r2SCAN+rVV10 run on amorphous SiO2 with 4.1 Si-CH3 per nm², C atom (in a molecule with no bond to the surface; bonded to 2 H and 2 C) of intact adsorbed (3-aminopropyl)triethoxysilane, coverage 0.69 per nm² (remark: one small patch, and a learned potential made the glass) finished: length of the shortest carbon–hydrogen bond = 1.09 Å, C-H bond length (max) = 1.10 Å, d_min(C–C) = 1.53 Å, longest C–C bond length = 1.54 Å, z − z(top heavy atom of the adsorbate-free surface) = -0.9 Å